Simulation summary

## amorphous SiO2 surface bearing 4.1 OH groups per nm², AlCl3 adsorbed on a full inhibitor layer of (dimethylamino)trimethylsilane (bound by SiMe3(NMe2) + H* → SiC3H9* + C2H7N; 2.8 per nm²), 1.45 nm² cell
transition-state theory on HSE06-D3(BJ)//r²SCAN+rVV10 results
remark: not checked against measurements; one patch of a glass that a learned potential made; the slab has a lower form; with estimated vibrations
Arrhenius activation energy of molecular desorption at 250 °C: 0.93 eV
log10 of the first-order rate constant for molecular desorption in s⁻¹ at 150 °C: 6.5
log10 of the first-order rate constant for molecular desorption in s⁻¹ at 250 °C: 8.6
log10 of the first-order rate constant for molecular desorption in s⁻¹ at 350 °C: 10.0